DFT results

[r2SCAN+rVV10] amorphous SiO2 surface with 4.1 OH groups per nm², band of the bend of CH bonded to two C and Hf (mixed with the C-C stretch of CH bonded to two C and Hf; the 2nd highest in wavenumber of 5 such; 2 modes per cell) at the reacting site before the step O-H* + O-Hf(C5H5)(NMe2)2* → (O)2Hf(C5H5)(NMe2)* + HNMe2 (earlier: HfCp(NMe2)3 binds at O-H and loses NMe2 as HNMe2), A_cell = 1.5 nm² (remark: one small patch, and a learned potential made the glass): band composition (share of the assigned motion) = 75 %
[RPBE//rev-vdW-DF2] dissociation of adsorbed SiH2Cl2 into adsorbed SiHCl2 and H on Mo(110) (remark: it probably has a faster way to split; further bonds break past the saddle): barrier height from the adsorbed reactant to the transition state = 0.03 eV, transition-state energy referenced to the vapor-phase reactant = -1.63 eV
[LAK ΔSCF on r2SCAN geometries] reduced-density amorphous InGaZnO4 (ρ = 5.24 g cm⁻³), Zn atom (neighbours O at 1.92, 1.96, 2.04 and 2.21 Å; nearest metal Zn at 2.87 Å; 3.07 Å from the defect) at an O vacancy (charge +2; the missing O was bonded to 2 In and 2 Zn; nearest metals Zn at 2.3 Å, Zn at 3.1 Å, In at 3.1 Å and In at 3.2 Å) (remark: not checked against measurements; a learned potential made the glass; without the cell's charged background, about 0.2 eV higher per unit of positive charge): Zn 2p core-level binding energy shift relative to the Zn average in the defect-free film = 0.04 eV
[DFT-r2SCAN] initially bare Si(100), with buckled dimers (p(2×2)), then modified (added Cl: 3.4 per nm²), recoil ejection of Cl from the surface, kick along the outward normal to the Cl atom, which has 1 Cl-Si bond to the surface and is outermost, 1.18 nm² cell at 0 K (remark: this method missed its lab check on differences between elements' cohesive energies): energy cost of removing a neutral chlorine atom with all atomic positions fixed = 4.07 eV
[r2SCAN ΔSCF on r2SCAN+rVV10 geometries] hydroxylated m-ZrO2(-111) at a bridging OH coverage of 4.5 nm⁻², surface Zr atom (bonded to 6 O, and to S of the adsorbate; 1.2 Å below the adsorbate-free surface's top heavy atom) beside reacted PhSH (split into C6H5S (on Zr) and H (on O)), surface coverage 0.75 nm⁻² (remark: its lab check passed, but had no case like this; other products may be lower; less sure for a transition metal in a compound): XPS chemical shift of Zr 3d5/2 from the substrate component = -0.02 eV, initial-state contribution to the substrate-referenced zirconium 3d5/2 binding-energy shift = 0.10 eV, screening component of the substrate-referenced zirconium 3d5/2 binding-energy shift = -0.12 eV
[a mean-field microkinetic model on rev-vdW-DF2 (worse than guessing on published processes)] thermal ALD of Ni2Si on Ni-terminated δ-Ni2Si(100) (axes b < a < c) from NiCp(NO), then Si3H8, doses: 10 Pa for 2 s then 100 Pa for 10 s, with 5 s purges (remark: this model missed its lab check; the precursor already loosens a ligand as it lands; the model has no sink for the precursor's carbon, so any that stays limits growth; saturation is unsure, as dense layers rebuild the surface; no growth of Ni2Si, with solid SiC favoured; that may be false, as this functional puts deposition too far uphill; a gap in growth may be false, as a full layer can jam in the model): net Ni deposition per ALD cycle at 300 °C = 0.00 atoms/nm², net Si deposition per ALD cycle at 300 °C = 0.00 atoms/nm²
[RPBE//rev-vdW-DF2] decomposition of surface-bound O2 to 2 surface-bound oxygen atoms on the Ru(10-15) facet (remark: it probably has a faster way to split): barrier height from the adsorbed reactant to the transition state = 0.00 eV, transition-state energy referenced to the vapor-phase reactant = -2.23 eV
[transition-state theory on optB88-vdW//r2SCAN+rVV10] OH-terminated amorphous HfO2 (6.7 OH nm⁻²), reaction [C4H12NSi]* + Ru(tmm)(CO)3 → [C4H12NSi]Ru(tmm)(CO)2* + CO (Ru(tmm)(CO)3 = tricarbonyl(trimethylenemethane)ruthenium) at a full inhibitor layer of bis(dimethylamino)dimethylsilane (bound by SiMe2(NMe2)2 + H* → SiC4H12N* + C2H7N; 1.7 per nm²), less one molecule per cell,, 10 Pa gas pressure, 1.19 nm² cell (remark: not checked against measurements; an unconfirmed saddle; one patch of a glass that a learned potential made; with estimated vibrations): common logarithm of the forward reaction rate coefficient (per second, from the adsorbed state) at 250 °C = -10.6
[DFT-HSE06] a-InGaZnO (In:Ga:Zn = 2:1:1) with one O atom replaced by N, 4-fold O site, pre-defect distances 1.92/2.02 Å to Zn and 2.09/2.15 Å to In (remark: a learned potential made the glass; not checked against measurements, and a related check on crystals missed; one site in one model): transition level ε(1+/1-) measured from the VBM = 1.37 eV
[DFT-PBEsol] RuY3 in Pnma, r2SCAN cell and atomic positions, with b > a > c: product of bulk resistivity and electron mean free path for current along a, with constant mean free path = 41.9 ×10⁻¹⁶ Ω m², b-axis ρ₀λ figure of merit in the constant-mean-free-path approximation = 31.7 ×10⁻¹⁶ Ω m², ρ₀λ product along c (constant mean free path approximation) = 33.8 ×10⁻¹⁶ Ω m², ρ0λ from the directionally averaged conductivity in the constant-mean-free-path approximation = 35.3 ×10⁻¹⁶ Ω m²